SrAu2(SO4)4 [C2/m] | DFT (r2SCAN) | me*: 20.00 m₀
VSnSe₄ [C2/m, monoclinic] | r2SCAN+rVV10 | formation enthalpy: -0.6 eV/atom
C16H12CoO6 [P21/c] | r2SCAN+rVV10 | Co 3d orbital occupancy per atom: 7.2 | barycentre of the filled part of the Co 3d band referenced to the valence band edge Ev: -1.84 eV | H 1s orbital occupancy per atom: 0.7 | barycentre of the filled part of the H 1s band referenced to the valence band edge Ev: -6.76 eV | C 2p orbital occupancy per atom: 2.6 | barycentre of the filled part of the C 2p band referenced to the valence band edge Ev: -6.20 eV
TaCrBiO₆ [Cmm2, orthorhombic] | r2SCAN+U | dNN(Ta–O): 1.89 Å | dNN(Cr–O): 1.97 Å | dNN(Bi–O): 2.12 Å